Crystal; Symmetry; System; Theory; Remark; Result
Sc2NiPtPd2ZnCd; I212121; -; MACE-MPA-0 (machine-learned potential); -; V/N 16 Å3/atom
CaGa6Ni2Pd2; Amm2, No. 38; -; GGA-PBEsol; -; V/N 16 Å3/atom
Br3CsIn; R-3, No. 148; Ge-on-In substitution (Ge_In) (site 1 of 2), 1/6 substitution; LDA; doubtful: the moment doesn't fit the electron count, so bands are partly filled on this k-mesh; "total spin moment per cell 0.555 μB; largest single-site spin moment (m_max) 0.057 μB"
Li3Nb4O12Sr; Im-3, No. 204; neutral Li vacancy (V_Li), 40-atom supercell, referenced to the pure elements; GGA-PBEsol; -; E_f 2.2 eV
Au3Ga2Y; P-1, No. 2; neutral Ga vacancy (V_Ga) (next to 5 Au), 24-atom simulation cell; GGA-PBEsol; -; "average nearest-neighbor outward relaxation at the defect site -0.020 Å; maximum host-atom displacement 0.281 Å"
CdMg3N8Ti4; P1, No. 1; -; PET-OMat-S+D3(BJ) (machine-learned potential); -; V/N 13 Å3/atom
(010) C2OTi3 surface; C2/m, No. 12; 13.6 Å thick film; r2SCAN+D3(BJ)-ATM; -; vacuum work function 3.0 eV
NbPt2; Immm, No. 71; Sb-on-Pt substitution (Sb_Pt), 1/18 substitution; GGA-PBEsol; doubtful; ΔE_sub 1.3 eV